Simulation summary

Cs2PdP2 in Cmcm by r2SCAN+rVV10 => lowest optical vibration at Γ 44 cm⁻¹, highest vibration at Γ, with the longitudinal shift 504 cm⁻¹
BeBrCl in C2/m, No. 12 by r2SCAN+rVV10 => net magnetic moment 0.00 μB/atom
rubidium metaborate in Fd-3m, No. 227 by PBEsol => static dielectric constant 13.7
fluorite-type platinum dialuminide by r2SCAN => depth of absorption at 30.4 nm by TDDFT 21.2 nm, depth of absorption at 58.4 nm by TDDFT 15.6 nm, reflectance at 30.4 nm by TDDFT 0.47 %, reflectance at 58.4 nm by TDDFT 8.3 %
LiNiH2 in R-3m by r2SCAN => density 3.78 g/cm³, cohesive energy 2.84 eV/atom, states at Fermi level 0.239 per eV per atom
delafossite copper aluminum dioxide in R-3m, No. 166 by r2SCAN => formation energy -2.29 eV/atom
InTiO5P in Pna2_1, No. 33 by r2SCAN+rVV10 => volume 13.6 Å³/atom
Pd2HgLi2O4 in C2/m, No. 12 by r2SCAN => net magnetic moment 0.00 μB/atom
Sc2Ni2Sn in P4/mbm by r2SCAN => spin polarisation of the current, negative for the minority spin 0.0 %, lowest plasma frequency of any direction 3.11 eV, highest plasma frequency of any direction 6.03 eV, resistivity times mean free path 12.6 10⁻¹⁶ Ω m², resistivity times mean free path, along the best axis 7.5 10⁻¹⁶ Ω m², resistivity times mean free path, along the worst axis 19.1 10⁻¹⁶ Ω m²
LiAcSb2Se in I4/mmm by r2SCAN+rVV10, for the best-conducting or the mean polarisation (remark: above a zero of ε1 at 3.00 eV that is too damped to count) => energy of the lowest plasmon for the best-conducting or the mean polarisation 13.39 eV
GaAuSiSe4 in I-4, No. 82 by r2SCAN => volume 25.0 Å³/atom
Ru4LaKP4 in P4/mmm, No. 123 by r2SCAN => logarithmic mean energy of the phonons that couple in r2SCAN 14.9 meV, product of λ and the phonons' mean square energy in r2SCAN 188 meV²
TiAl2SrO6 in Cmcm, No. 63 by r2SCAN => formation energy -3.28 eV/atom
Be2CuPt in P4/mmm, No. 123 by r2SCAN+rVV10 => highest plasma frequency of any direction 6.95 eV, difference between the highest and the lowest plasma frequency 0.68 eV
MoNb4Hf in P-3m1, No. 164, pair: Mo Nb by a learned potential, in random cells that it relaxed and DFT didn't => ordering energy by a learned potential, in cells that it relaxed and DFT didn't -12 meV per atom
In2IBr in C2/m, No. 12 by r2SCAN => formation energy -0.65 eV/atom
barium dibromide in Pbca, No. 61 by r2SCAN+rVV10 => density 4.42 g/cm³, energy above competing phases 50 meV/atom, cohesive energy 4.24 eV/atom; vs lab value: BaBr2 (Pnma): density = 4.78 g/cm³ (298 K), cohesive energy = 3.987 eV per atom
LiK2SbTe3 in P2_13, No. 198, temperature: 300 by Boltzmann equation in PET-MAD, on a structure that the potential relaxed and DFT didn't => mean lattice thermal conductivity at 300 K by the Boltzmann equation in a learned potential 0.42 W/(m K), lattice thermal conductivity in its best direction at 300 K by the Boltzmann equation in a learned potential 0.42 W/(m K), lattice thermal conductivity in its worst direction at 300 K by the Boltzmann equation in a learned potential 0.42 W/(m K), ratio of the best direction's lattice thermal conductivity to the worst's at 300 K by the Boltzmann equation in a learned potential 1.00, mean lattice thermal conductivity with one isotope of each element at 300 K by the Boltzmann equation in a learned potential 0.43 W/(m K), mean width of the phonons, as a share of their frequency, at 300 K by the Boltzmann equation in a learned potential 5.2 %
Zn4LiN3 in R-3m, No. 166 by r2SCAN => formation energy -0.11 eV/atom
LiCu3S8 in R-3 by PBEsol => density 3.98 g/cm³, states at Fermi level 0.55 per eV per atom
Be2Pd3Dy in P6/mmm, No. 191 by r2SCAN => formation energy -0.72 eV/atom
ScZn2Ga3 in P4mm by r2SCAN => width of the hyperbolic range of photon energy 0.00 eV, chroma C* 3, lightness L* 89, redness a* -1, yellowness b* 3, least plasma energy over polarisations 3.86 eV
BaIn6 in Cmmm, wavelength: 633, thickness: 10 by PBEsol => chroma C* 3, share of sunlight that a flat surface absorbs 24 %, transmittance of daylight through a film 10 nm thick 19 %, width of the hyperbolic range of photon energy 0.00 eV, contrast of the reflectance between polarisations at 633 nm 5 points
Li19Nb3Rh2Te5 in P4mm by r2SCAN => volume 20.8 Å³/atom